DFT results

DFT-PBEsol run on Mo2IrNi (Pmmm) finished: average DOS within approximately ±0.4 eV of the Fermi level = 0.772 states/eV per atom
DFT-HSE06 run on Ba2AlBiO6 (Fm-3m) finished: average volume per atom = 13 Å³/atom
WC run on Ag3Cu intermetallic (P6_3/mmc) finished: average volume per atom = 15 Å³/atom
PET-OMat-S (machine-learned potential) run on Cr2In (I4/mmm) (remark: without LO-TO splitting) finished: highest phonon wavenumber at q = 0 (without LO–TO splitting) = 280 1/cm
DFT-PBEsol run on Cd3HgSn4S4 (Cm) (remark: doubtful: the cells may differ in a second way, such as a distortion that only some of them made, so their differences needn't come from the stated change) finished: average volume per atom = 24 Å³/atom
DFT-PBEsol run on Y5RuAl4 intermetallic (P4/mmm) finished: ΔEf = -0.4 eV/atom
HSE06+D3 run on Br2CY2 (R-3m), +1.2% [11-20]/[0001] shear strain finished: min. optical phonon freq. at Γ (imag. as negative) = 77.63 1/cm
DFT (LDA) run on copper mercury lead telluride Cu2HgPbTe4 (I-42m) (remark: without LO-TO splitting) finished: highest phonon wavenumber at q = 0 (without LO–TO splitting) = 189 1/cm